Simulation summary

Calculations on AuAg2Sn2 (Pmma, no. 51) (at the lattice parameters of AuCo2Sn2) with GGA-PBEsol yield a calculated band gap of 0.00 eV.
With r²SCAN+rVV10, we obtain for In2Ga2Sb3As (R3m, no. 160) a calculated band gap of 0.00 eV.